## TaMo5Mn2Ru4 [I4mm]
r²SCAN results
remark: doubtful: the cell and its end members may not have kept one structure
E_mix (ref. Ta₃MnRu₂ and Mo₃MnRu₂, both P4/mmm): 114.5 meV/atom